Within LDA, Co6 Ge4 Si2 Zr1 in P-6m2, #187 is found to have a volume of 12 Å³/atom. Within MACE-MPA-0 (machine-learned potential), ordered In0.4Ga0.2Al0.4As in R3m, #160 is found to have a volume of 26 Å³/atom. Hf1 Mo1 P1 in P-62m, #189 was studied in PET-MAD-S 1.6 (machine-learned potential), where its volume equals 16 Å³/atom. Within GFN1-xTB (tight binding), Co6 Ni1 Pd1 Si8 in R3, #146 is found to have a volume of 12 Å³/atom. MoSiC2 in P63mc was studied in PBE, where its volume equals 12 Å³/atom. HfTiSi2 in Pmc21 was studied in MACE-MPA-0 (machine-learned potential), where its volume equals 16 Å³/atom. C1 Mo1 N1 Nb1 in P3m1, #156 was studied in PBE, where its volume equals 11 Å³/atom. Within r²SCAN, LaSc3 in Pm-3m is found to have a volume of 28 Å³/atom.